First-principles data

- Sr2In6Pb in P-3m1, trigonal: r²SCAN enthalpy of formation -0.4 eV/atom
- Fe4CoNi3 in Fmm2, orthorhombic: SevenNet-l3i5 (machine-learned potential) (remark: not the ground state) enthalpy of formation -0.1 eV/atom
- Sn4Zn4Te3Se5 in Cm, monoclinic: r2SCAN+rVV10 enthalpy of formation -0.4 eV/atom
- ZnAuAg3 in Cm, monoclinic: PET-MAD-S 1.6 (machine-learned potential) enthalpy of formation 0.0 eV/atom
- TaIrNi2 in P4/mmm, tetragonal: BLYP enthalpy of formation -0.5 eV/atom
- Co8Li3ZnGe4 in I4/mmm, tetragonal: rev-vdW-DF2 (remark: doubtful: it includes the strain energy of another functional's geometry) enthalpy of formation -0.1 eV/atom
- LaSc3S6 in Imm2: r²SCAN enthalpy of formation -2.2 eV/atom
- InSn2Sb3 in Cmcm, orthorhombic: HSE06 (remark: doubtful: it includes the strain energy of another functional's geometry) enthalpy of formation 0.0 eV/atom
- Bi2RuAlO6 in R-3, rhombohedral: revTPSS (remark: doubtful: it includes the strain energy of another functional's geometry) enthalpy of formation -1.5 eV/atom
- Nb12AlSi5C6 in P-62m, hexagonal: WC (remark: doubtful: it includes the strain energy of another functional's geometry) enthalpy of formation -0.6 eV/atom
- Ag3SiTe4 in Pmn21, orthorhombic: mBEEF (remark: doubtful: it includes the strain energy of another functional's geometry) enthalpy of formation -0.1 eV/atom
- AuGaSe2 in P42/m, tetragonal: rSCAN enthalpy of formation -0.4 eV/atom